Calculated properties

Cs₂KGdH₆ [Fm3̄m, No. 225] / GGA-PBE / magnetic moment 0.70 μB per atom
CoSbF₆ [R3̄, No. 148] / r2SCAN+U / magnetic moment 0.26 μB per atom
W₂OsB₂ [Pnnm, No. 58] / r²SCAN / magnetic moment 0.00 μB per atom
U₅Ga₃N [P6₃/mcm, No. 193] / r²SCAN / magnetic moment 0.36 μB per atom